First-principles data

RPBE on rescaled rev-vdW-DF2 geometries run on near-surface diffusion of S away from the bulk in Ni/Si-terminated NiSi(111), b < a < c, S coverage 1.3 nm⁻², from the lowest-energy site at 2.15–4.3 Å depth to that at ≤ 2.15 Å (remark: not checked against measurements; a host atom moved far off its site; metastable, as a structure with a displaced host atom lies over 1 eV lower; the saddle leads to a state with a displaced host atom; not the effective barrier, as the route passes a lower minimum that would trap the atom) finished: energy of the saddle point relative to the starting site, without zero-point energy = 0.00 eV
BEEF-vdW on rescaled rev-vdW-DF2 geometries run on inward diffusion of N at the Si-terminated C54-TiSi2(111) surface, axes a < b < c, the most weakly bound atom of an adsorbed layer of 4.4 N atoms/nm² (3 per cell), with the others left on the surface, from its most stable site up to 2.15 Å deep to that 2.15 to 4.3 Å deep (remark: not checked against measurements; the clean surface is partly reconstructed; a lower route may have been missed; not the effective barrier, as the route passes a lower minimum that would trap the atom) finished: energy of the saddle point relative to the starting site, without zero-point energy = 1.44 eV